{"compound": "Ga2In3P4As", "space_group": "Imm2, no. 44", "system": "biaxial ε_∥ = -0.5%, (001) plane", "method": "r2SCAN-L", "energy relative to the unstrained cell [meV/atom]": 0.457, "mean in-plane stress, positive in tension [GPa]": -0.506}